DFT results

CrGaSe3 [P21/m], sheet, 2 layers; DFT (LDA); conduction band minimum below the vacuum level 5.03 eV
Hf₂S₅SeSn, atomically thin sheet; DFT-PBEsol; conduction band minimum below the vacuum level 5.49 eV